Calculated properties

compound, symmetry, case, theory, remark, result
trigonal TiHfSe2Te2, P-3m1, -, rMS-RPBEl, doubtful, DOS within ~0.2 eV of E_F 0.431 states/eV per atom
trigonal PtI3, P321, -, DFT-HSE06, -, theoretical band gap 0.00 eV
tetragonal CO2, P42/mnm, relaxed from P41212, r²SCAN+D3(BJ), -, total energy with respect to the Pa-3 structure 8.81 meV atom⁻¹
orthorhombic Ti7ZrN4, Amm2, +0.8% uniaxial strain parallel to [100], DFT-PBEsol, -, V/N 12.6 Å3/atom